With r²SCAN+rVV10, we obtain for BBaBe₂F₃O₃ (P6₃22, No. 182) a formation energy per atom of -3.40 eV/atom. With r²SCAN+U, we obtain for Fe₂IrMnO₆ (P-1, No. 2) a formation energy per atom of -1.53 eV/atom. With r²SCAN+rVV10, we obtain for BiO₆RhRu (P2₁/c, No. 14) a formation energy per atom of -1.15 eV/atom. Calculations on CaSc₂Si₂ (I4/mmm, No. 139) with DFT (r2SCAN) yield a formation energy per atom of -0.55 eV/atom. Calculations on As₃Ba₃Rh (Cmce, No. 64) with DFT (r2SCAN) yield a formation energy per atom of -1.06 eV/atom. Calculations on W5Si2 (P4/nmm) (no spin) with DFT (r2SCAN) yield a formation energy per atom of -0.13 eV/atom. Calculations on In2SbTe5 (P-3m1) with r²SCAN+rVV10 yield a formation energy per atom of -0.26 eV/atom. Calculations on O₅PV (P-1, No. 2) with DFT (r2SCAN) yield a formation energy per atom of -2.25 eV/atom. When O5PV (phase not stated) is measured, the formation enthalpy is -1658.5 kJ/mol (298 K).